Simulation summary

At the r2SCAN+rVV10 level, monoclinic (P21/c) Hf0.5Zr0.5O2 with Sr on 3.12% of the cation sites, compensating vacancies on 1.56% of the O sites and uncompensated vacancies on 3.12% of the O sites (stress-free, one quasi-random Zr16Hf15SrO61 cell) shows an average QTAIM atomic charge of Sr of 1.52 e, an average QTAIM atomic charge of Hf of 2.66 e, an average QTAIM atomic charge of Zr of 2.58 e and an average QTAIM atomic charge of O of -1.36 e.